Simulation summary

Task: estimate the r2SCAN+rVV10 result for a WC(11$\bar{2}$0) (P$\bar{6}$m2)/TiGe$_2$(001) (Fddd) stack.
Answer: work of separation 3.94 J/m², shortest distance across 2.12 Å and contact potential 0.509 eV

Task: estimate the r2SCAN+rVV10 result for the Zr(0001)/C-terminated antiperovskite-structured Ti$_3$AlC(111) interface.
Answer: work of separation 4.54 J/m², work of adhesion (at most twice the metal's surface energy) 3.90 J/m², contact angle 0 degrees and spacing 1.33 Å

Q: What does r2SCAN+rVV10 give for the Cu(111)/rock salt-structured VC(001) interface?
A: The work of separation is 2.45 J/m², the work of adhesion (at most twice the metal's surface energy) is 2.45 J/m², the contact angle is 71.2 degrees and the spacing is 1.99 Å.

Task: estimate the r2SCAN+rVV10 result for a RuAl$_2$(111) (Fddd)/CdTe(110) (F$\bar{4}$3m) stack.
Answer: work of separation 1.28 J/m², shortest distance across 2.57 Å and interface dipole 0.0218 eV